Computed values

Compound	System	Method	Remark	Energy relative to the wurtzite phase [meV per formula unit]
(Mg, Si) co-doped layered hexagonal Al₀.₇₅Sc₀.₂₅N with 4.17% Mg and 4.17% Si on the cation sites, layers held flat	unstressed, disorder represented by a single Al₃₂Sc₁₂Si₂Mg₂N₄₈ quasirandom cell	r²SCAN+rVV10	not checked against measurements	115.8
(Ca, Nb) co-doped layered hexagonal GaN with 16.7% Ca and 8.33% Nb on the cation sites, layers held flat	unstressed, disorder represented by a single Ga₃₆Ca₈Nb₄N₄₈ quasirandom cell	DFT (PBEsol)	not checked against measurements	294.0
rock salt AlN with Y on 25% of the cation sites	stress-free, one quasi-random Al36Y12N48 cell	DFT-LDA	the same calculation in r2SCAN+rVV10 missed its lab check	156.8
zb-ZnO:Na,Ga with Na on 8.33% and Ga on 8.33% of cation sites	unstressed, disorder represented by a single Zn₄₀Na₄Ga₄O₄₈ quasirandom cell	HSE06 on r²SCAN+rVV10 geometries	not checked against measurements	7.0